Simulation summary

r²SCAN predicts that Y$_{2}$CuAg [P4/mmm] has a bulk modulus of 73 GPa.

r2SCAN+rVV10 predicts that HfRh3C [Pm-3m] (remark: the magnetic order is undecided) has a net magnetic moment of 0.06 μB per atom.

HSE06+D3 gives PdAsS [Pbcn] a calculated least direct gap of 1.60 eV, a calculated band gap with spin-orbit coupling of 1.49 eV, a density of 6.29 g/cm³ and an energy above competing phases of -13 meV/atom.

r2SCAN+rVV10 gives BeSiO3 [P21] a density of 2.71 g/cm³, an energy above competing phases of 93 meV/atom and a cohesive energy of 6.39 eV/atom.

r²SCAN predicts that the (01$\bar{1}$2) surface of Mg$_{4}$NiRh$_{3}$ [R$\bar{3}$m] (NM calculation) has a surface energy of 1.87 J/m².

r2SCAN+rVV10 predicts that OsSbTe [P2$_{1}$/c] (elements: metals) has an energy of the cheapest swap of two unlike atoms of 0.08 eV.

r²SCAN predicts that FeBe$_{16}$Sn$_{7}$Ge$_{8}$As$_{32}$ [P$\bar{4}$] has a formation energy of -0.21 eV per atom.

HSE06 gives Ag$_{16}$Cu$_{8}$IrO$_{4}$(PO$_{4}$)$_{7}$ [P1] a calculated band gap of 1.31 eV.

r²SCAN gives MnFe$_{14}$Co [Cmmm] a largest atomic moment of 3.37 μB, a magnetisation of 2.62 T, a size of the spin polarisation at Fermi level of 58 % and a lead of parallel spins over the best other order of 10 meV per magnetic atom.

r2SCAN+rVV10 predicts that ZnS$_{2}$O$_{6}$F$_{2}$ [P$\bar{3}$] has a density of 3.11 g/cm³, an energy above competing phases of -46 meV/atom and a cohesive energy of 4.08 eV/atom.

r²SCAN predicts that a C interstitial in Hf$_{5}$Ge$_{4}$ [Pnma] has a binding energy of one added C atom of -1.28 eV, a volume that one added C atom takes up of 6.6 Å³ and a change of the cell's net moment with one C atom added of 0.00 μB.

r²SCAN gives Ti$_{2}$SiAs$_{3}$ [P$\bar{4}$m2] a formation energy of -0.67 eV per atom.